CaCo₂Si₂ [I4/mmm], +1.2% biaxial strain in the (001) plane
functional: BEEF-vdW
near-Fermi-level density of states (DOS, window half-width ≈ 0.2 eV): 0.506 states/eV per atom
energy relative to the unstrained structure: 3.253 meV atom⁻¹
average in-plane normal stress (+ tensile, − compressive): 2.772 GPa

In₂S [Cmcm]
functional: PET-OMat-S (machine-learned potential)
formation energy: -0.30 eV atom⁻¹

K3ScCl6 [R-3], +2.4% uniaxial strain along [0001]
functional: DFT-r2SCAN
volume: 30.8 A^3/atom

Be₅Se₂Te₃ [I4̄m2], at 12 GPa
functional: DFT-HSE06
calculated direct band gap: 2.259 eV

Ga₂SeS [R3m]
functional: rev-vdW-DF2
calculated band gap: 1.07 eV

In₃GaS₄ [Pm]
functional: DFT-PBEsol
average distance from Ga to its 4 nearest neighbors: 2.438 Å

Hf₃VC₄ [Pmmm], on the lattice of Hf3TaC4
functional: r²SCAN-L
near-Fermi-level density of states (DOS, window half-width ≈ 0.2 eV): 0.330 states/eV per atom

K2SnMg2Te4 [C2/m]
functional: DFT-HSE06
remark: without LO-TO splitting
highest-frequency Γ mode without LO–TO splitting: 296 1/cm

WV [Fd3̄m]
functional: DFT (LDA)
near-Fermi-level density of states (DOS, window half-width ≈ 0.2 eV): 0.822 states/eV per atom

Mg₂Hg₄Se₅S [Cm]
functional: DFT-PBEsol
remark: doubtful: the gap is so narrow that the bands may be inverted
hole effective mass (harmonic mean over directions): 0.115 mₑ

KGeAs [P3m1]
functional: DFT-PBEsol
volume: 26.7 A^3/atom

Ti₃Pd₅ [P4/mmm], -1.5% biaxial strain in the (001) plane
functional: WC
near-Fermi-level density of states (DOS, window half-width ≈ 0.2 eV): 0.777 states/eV per atom

Mg₂ZnHgS₄ [P4̄2m]
functional: DFT-HSE06
lowest Γ-point phonon frequency excluding acoustic modes (imaginary reported as negative): 49.21 1/cm

Ru₂Ni₄AlGe₅ [I4/mmm]
functional: DFT-PBEsol
transverse sound velocity vt of the polycrystalline aggregate: 2.398 km s⁻¹
ΘD (elastic): 345.5 K

MoCoNi₂Al₂ [I4/mmm]
functional: DFT (LDA)
total magnetic moment per atom: 0.00 μB/atom

La3Ni2Au2 [C2/m]
functional: r²SCAN-L
remark: doubtful: it includes the strain energy of another functional's geometry
formation energy: -0.63 eV atom⁻¹